{"formula": "Se–Au pair (neutral atoms, isolated)", "case": "lowest state found, E(AB) − E(A) − E(B)", "xc": "scalar-relativistic ωB97M-V", "remark": "not checked against measurements", "interaction energy (0.8 Å apart) [eV]": 575.2, "interaction energy (0.9 Å apart) [eV]": 354.1, "interaction energy (1 Å apart) [eV]": 219.6, "interaction energy (1.1 Å apart) [eV]": 136.2, "interaction energy (1.2 Å apart) [eV]": 84.70, "interaction energy (1.3 Å apart) [eV]": 52.67}
{"formula": "Mg–Zn pair (neutral atoms, isolated)", "case": "lowest state found, E(AB) − E(A) − E(B)", "xc": "scalar-relativistic CCSD(T)", "remark": "not checked against measurements", "interaction energy (0.5 Å apart) [eV]": 717.9, "interaction energy (0.6 Å apart) [eV]": 417.1, "interaction energy (0.7 Å apart) [eV]": 255.7, "interaction energy (0.8 Å apart) [eV]": 154.4, "interaction energy (0.9 Å apart) [eV]": 93.77, "interaction energy (1 Å apart) [eV]": 58.95}
{"formula": "Ne–Cu pair (neutral atoms, isolated)", "case": "lowest state found, E(AB) − E(A) − E(B)", "xc": "scalar-relativistic r2SCAN", "remark": "not checked against measurements", "interaction energy (0.45 Å apart) [eV]": 771.9, "interaction energy (0.5 Å apart) [eV]": 559.6, "interaction energy (0.6 Å apart) [eV]": 314.6, "interaction energy (0.7 Å apart) [eV]": 189.1, "interaction energy (0.8 Å apart) [eV]": 117.2, "interaction energy (0.9 Å apart) [eV]": 71.88}
{"formula": "Mg–Mo pair (neutral atoms, isolated)", "case": "lowest state found, E(AB) − E(A) − E(B)", "xc": "scalar-relativistic Hartree-Fock", "remark": "not checked against measurements", "interaction energy (1.1 Å apart) [eV]": 69.59, "interaction energy (1.2 Å apart) [eV]": 47.08, "interaction energy (1.3 Å apart) [eV]": 32.33, "interaction energy (1.4 Å apart) [eV]": 22.89, "interaction energy (1.5 Å apart) [eV]": 16.77, "interaction energy (1.6 Å apart) [eV]": 12.14}
{"formula": "Na–Ga pair (neutral atoms, isolated)", "case": "lowest state found, E(AB) − E(A) − E(B)", "xc": "scalar-relativistic ωB97M-V", "remark": "not checked against measurements", "interaction energy (0.45 Å apart) [eV]": 927.3, "interaction energy (0.5 Å apart) [eV]": 682.9, "interaction energy (0.6 Å apart) [eV]": 396.0, "interaction energy (0.7 Å apart) [eV]": 243.9, "interaction energy (0.8 Å apart) [eV]": 147.5, "interaction energy (0.9 Å apart) [eV]": 89.17}
{"formula": "Zn–Lu pair (neutral atoms, isolated)", "case": "lowest state found, E(AB) − E(A) − E(B)", "xc": "scalar-relativistic CCSD(T)", "remark": "not checked against measurements", "interaction energy (0.9 Å apart) [eV]": 249.1, "interaction energy (1 Å apart) [eV]": 154.4, "interaction energy (1.1 Å apart) [eV]": 97.84, "interaction energy (1.2 Å apart) [eV]": 62.86, "interaction energy (1.3 Å apart) [eV]": 41.06, "interaction energy (1.4 Å apart) [eV]": 27.38}
{"formula": "Ti–Hg pair (neutral atoms, isolated)", "case": "lowest state found, E(AB) − E(A) − E(B)", "xc": "scalar-relativistic MP2", "remark": "not checked against measurements", "interaction energy (1 Å apart) [eV]": 171.0, "interaction energy (1.1 Å apart) [eV]": 111.0, "interaction energy (1.2 Å apart) [eV]": 73.24, "interaction energy (1.3 Å apart) [eV]": 49.16, "interaction energy (1.4 Å apart) [eV]": 33.65, "interaction energy (1.5 Å apart) [eV]": 23.06}
{"formula": "Al–Cd pair (neutral atoms, isolated)", "case": "lowest state found, E(AB) − E(A) − E(B)", "xc": "scalar-relativistic LDA", "remark": "not checked against measurements", "interaction energy (1.8 Å apart) [eV]": 3.636, "interaction energy (2 Å apart) [eV]": 1.189, "interaction energy (2.2 Å apart) [eV]": 0.012, "interaction energy (2.4 Å apart) [eV]": -0.503, "interaction energy (2.6 Å apart) [eV]": -0.675}
{"formula": "Ar–W pair (neutral atoms, isolated)", "case": "lowest state found, E(AB) − E(A) − E(B)", "xc": "scalar-relativistic LDA", "remark": "not checked against measurements; lacks spin-orbit coupling, which matters here", "interaction energy (2.8 Å apart) [eV]": -0.011, "interaction energy (3 Å apart) [eV]": -0.062, "interaction energy (3.25 Å apart) [eV]": -0.080}
{"formula": "Nb–Bi pair (neutral atoms, isolated)", "case": "lowest state found, E(AB) − E(A) − E(B)", "xc": "scalar-relativistic CCSD(T)", "remark": "not checked against measurements", "interaction energy (0.5 Å apart) [eV]": 3922.2, "interaction energy (0.6 Å apart) [eV]": 2176.6, "interaction energy (0.7 Å apart) [eV]": 1278.2, "interaction energy (0.8 Å apart) [eV]": 765.6, "interaction energy (0.9 Å apart) [eV]": 471.8, "interaction energy (1 Å apart) [eV]": 301.3}
{"formula": "isolated Xe⁰–Xe⁰ atom pair", "case": "lowest state found, E(AB) − E(A) − E(B)", "xc": "scalar-relativistic ωB97M-V", "remark": "the same calculation in r2SCAN missed its lab check on noble gases' repulsion below 80 eV", "interaction energy (0.35 Å apart) [eV]": 10360.7, "interaction energy (0.4 Å apart) [eV]": 7234.7, "interaction energy (0.45 Å apart) [eV]": 5191.9, "interaction energy (0.5 Å apart) [eV]": 3819.0, "interaction energy (0.6 Å apart) [eV]": 2119.5, "interaction energy (0.7 Å apart) [eV]": 1286.9}
{"formula": "N–Pd pair (neutral atoms, isolated)", "case": "lowest state found, E(AB) − E(A) − E(B)", "xc": "scalar-relativistic Hartree-Fock", "remark": "not checked against measurements", "interaction energy (0.15 Å apart) [eV]": 10557.9, "interaction energy (0.2 Å apart) [eV]": 6193.0, "interaction energy (0.25 Å apart) [eV]": 3873.7, "interaction energy (0.3 Å apart) [eV]": 2527.1, "interaction energy (0.35 Å apart) [eV]": 1719.7, "interaction energy (0.4 Å apart) [eV]": 1217.8}
{"formula": "Ne–K pair (neutral atoms, isolated)", "case": "lowest state found, E(AB) − E(A) − E(B)", "xc": "scalar-relativistic r2SCAN", "remark": "not checked against measurements", "interaction energy (2.6 Å apart) [eV]": 0.111, "interaction energy (2.8 Å apart) [eV]": 0.066, "interaction energy (3 Å apart) [eV]": 0.044}
{"formula": "Cd–Tl pair (neutral atoms, isolated)", "case": "lowest state found, E(AB) − E(A) − E(B)", "xc": "scalar-relativistic Hartree-Fock", "remark": "not checked against measurements; lacks spin-orbit coupling, which matters here", "interaction energy (1.2 Å apart) [eV]": 147.0, "interaction energy (1.3 Å apart) [eV]": 96.56, "interaction energy (1.4 Å apart) [eV]": 63.48, "interaction energy (1.5 Å apart) [eV]": 42.03, "interaction energy (1.6 Å apart) [eV]": 28.09, "interaction energy (1.8 Å apart) [eV]": 13.01}
{"formula": "C–Ar pair (neutral atoms, isolated)", "case": "lowest state found, E(AB) − E(A) − E(B)", "xc": "scalar-relativistic LDA", "remark": "not checked against measurements", "interaction energy (0.1 Å apart) [eV]": 8147.0, "interaction energy (0.125 Å apart) [eV]": 5733.7, "interaction energy (0.15 Å apart) [eV]": 4250.4, "interaction energy (0.2 Å apart) [eV]": 2565.0, "interaction energy (0.25 Å apart) [eV]": 1648.6, "interaction energy (0.3 Å apart) [eV]": 1100.4}
{"formula": "Cl–Ar pair (neutral atoms, isolated)", "case": "lowest state found, E(AB) − E(A) − E(B)", "xc": "scalar-relativistic LDA", "remark": "not checked against measurements", "interaction energy (2.8 Å apart) [eV]": -0.209, "interaction energy (3 Å apart) [eV]": -0.169}
{"formula": "Ca–Sn pair (neutral atoms, isolated)", "case": "lowest state found, E(AB) − E(A) − E(B)", "xc": "scalar-relativistic MP2", "remark": "not checked against measurements", "interaction energy (2.2 Å apart) [eV]": 2.012, "interaction energy (2.4 Å apart) [eV]": 0.297, "interaction energy (2.6 Å apart) [eV]": -0.588}
{"formula": "Ca–Cd pair (neutral atoms, isolated)", "case": "lowest state found, E(AB) − E(A) − E(B)", "xc": "scalar-relativistic LDA", "remark": "not checked against measurements", "interaction energy (1.2 Å apart) [eV]": 61.80, "interaction energy (1.3 Å apart) [eV]": 42.27, "interaction energy (1.4 Å apart) [eV]": 29.21, "interaction energy (1.5 Å apart) [eV]": 20.46, "interaction energy (1.6 Å apart) [eV]": 14.57, "interaction energy (1.8 Å apart) [eV]": 7.675}
{"formula": "Nb–Tc pair (neutral atoms, isolated)", "case": "lowest state found, E(AB) − E(A) − E(B)", "xc": "scalar-relativistic MP2", "remark": "not checked against measurements", "interaction energy (1 Å apart) [eV]": 174.8}
{"formula": "V–Ir pair (neutral atoms, isolated)", "case": "lowest state found, E(AB) − E(A) − E(B)", "xc": "scalar-relativistic CCSD(T)", "remark": "not checked against measurements; lacks spin-orbit coupling, which matters here", "interaction energy (1.6 Å apart) [eV]": 0.148}
{"formula": "an isolated pair of neutral C and Re atoms", "case": "lowest electronic state found, relative to the separate atoms", "xc": "scalar-relativistic PBE0", "remark": "not checked against measurements", "interaction energy (0.5 Å apart) [eV]": 682.7, "interaction energy (0.6 Å apart) [eV]": 378.3, "interaction energy (0.7 Å apart) [eV]": 215.1}
{"formula": "Cs–Ta pair (neutral atoms, isolated)", "case": "lowest state found, E(AB) − E(A) − E(B)", "xc": "scalar-relativistic LDA", "remark": "not checked against measurements; lacks spin-orbit coupling, which matters here", "interaction energy (2 Å apart) [eV]": 4.286, "interaction energy (2.2 Å apart) [eV]": 1.218, "interaction energy (2.4 Å apart) [eV]": -0.172, "interaction energy (2.6 Å apart) [eV]": -0.925, "interaction energy (2.8 Å apart) [eV]": -1.297}
{"formula": "V–Re pair (neutral atoms, isolated)", "case": "lowest state found, E(AB) − E(A) − E(B)", "xc": "scalar-relativistic r2SCAN", "remark": "not checked against measurements; r2SCAN's free V atom has a configuration that isn't the lowest in CCSD(T); lacks spin-orbit coupling, which matters here", "interaction energy (1 Å apart) [eV]": 122.5, "interaction energy (1.1 Å apart) [eV]": 70.17, "interaction energy (1.2 Å apart) [eV]": 38.73, "interaction energy (1.3 Å apart) [eV]": 19.80, "interaction energy (1.4 Å apart) [eV]": 8.645, "interaction energy (1.5 Å apart) [eV]": 2.346}
{"formula": "Co–Pb pair (neutral atoms, isolated)", "case": "lowest state found, E(AB) − E(A) − E(B)", "xc": "scalar-relativistic MP2", "remark": "not checked against measurements", "interaction energy (0.8 Å apart) [eV]": 481.6, "interaction energy (0.9 Å apart) [eV]": 297.5}